Simulation summary

formula & symmetry & functional & result \\
\hline
YPtGa4 & P-1 & DFT-r2SCAN & total DOS at the Fermi energy calculated with SOC 0.26 per eV per atom \\
rhombohedral Pt2AuB & R-3m & DFT-r2SCAN & total DOS at the Fermi energy calculated with SOC 0.22 per eV per atom \\
tetragonal Zr4PtCu & I422 & DFT-r2SCAN & total DOS at the Fermi energy calculated with SOC 0.97 per eV per atom; spin-orbit-corrected cohesive energy E_coh 5.71 eV atom⁻¹ \\
Ba2AlSb2 & Ibam & r2SCAN+rVV10 & total DOS at the Fermi energy calculated with SOC 0.56 per eV per atom \\
tetragonal Th2Ru6C5 & P4/mbm & DFT-r2SCAN & total DOS at the Fermi energy calculated with SOC 0.51 per eV per atom \\
WPt4Cu3 & I4/mmm & DFT-r2SCAN & total DOS at the Fermi energy calculated with SOC 0.39 per eV per atom; spin-orbit-corrected cohesive energy E_coh 5.17 eV atom⁻¹ \\
tetragonal AgCu2SnSe4 & I-42m & DFT-r2SCAN & total DOS at the Fermi energy calculated with SOC 0.58 per eV per atom \\
tetragonal ScRuSn2 & I4/mmm & DFT-r2SCAN & total DOS at the Fermi energy calculated with SOC 0.39 per eV per atom \\
Sr3La3YTe8 & R-3m & r2SCAN+rVV10 & total DOS at the Fermi energy calculated with SOC 0.35 per eV per atom \\
Sc4Ni2IrZn & R-3m & DFT-r2SCAN & total DOS at the Fermi energy calculated with SOC 0.58 per eV per atom; spin-orbit-corrected cohesive energy E_coh 4.75 eV atom⁻¹ \\
cubic V6IrGa & Pm-3 & DFT-r2SCAN & total DOS at the Fermi energy calculated with SOC 0.92 per eV per atom \\
orthorhombic W5Mo & Cmmm & DFT-r2SCAN & total DOS at the Fermi energy calculated with SOC 0.41 per eV per atom \\
cubic La3Rh4Pb13 & Pm-3n & DFT-r2SCAN & total DOS at the Fermi energy calculated with SOC 0.39 per eV per atom \\
orthorhombic RhPd5Pt6 & Immm & DFT-r2SCAN & total DOS at the Fermi energy calculated with SOC 1.50 per eV per atom \\
Ta5V & Cmcm & DFT-r2SCAN & total DOS at the Fermi energy calculated with SOC 0.49 per eV per atom; spin-orbit-corrected cohesive energy E_coh 7.00 eV atom⁻¹ \\
Y4Ir2Cu & R-3m & DFT-r2SCAN & total DOS at the Fermi energy calculated with SOC 0.64 per eV per atom; spin-orbit-corrected cohesive energy E_coh 5.38 eV atom⁻¹ \\
hexagonal BaPtAg & P-6m2 & DFT-r2SCAN & total DOS at the Fermi energy calculated with SOC 0.34 per eV per atom \\
tetragonal CaIn2Bi5 & I4/mmm & r2SCAN+rVV10 & total DOS at the Fermi energy calculated with SOC 0.65 per eV per atom \\
Ba4MgSb3O12 & Im-3m & DFT-r2SCAN & total DOS at the Fermi energy calculated with SOC 0.08 per eV per atom \\
orthorhombic Ta4VMo3 & Pmmm & DFT-r2SCAN & total DOS at the Fermi energy calculated with SOC 0.74 per eV per atom \\
tetragonal HfMo2Ga2 & P4/mbm & DFT-r2SCAN & total DOS at the Fermi energy calculated with SOC 0.36 per eV per atom \\
Ba3IrIn3 & C2/m & DFT-r2SCAN & total DOS at the Fermi energy calculated with SOC 0.63 per eV per atom \\
orthorhombic MgZrCdTl & Pmmm & DFT-r2SCAN & total DOS at the Fermi energy calculated with SOC 0.38 per eV per atom \\
monoclinic Li3Sc2HfS6 & C2/m & DFT-r2SCAN & total DOS at the Fermi energy calculated with SOC 0.29 per eV per atom; spin-orbit-corrected cohesive energy E_coh 4.94 eV atom⁻¹ \\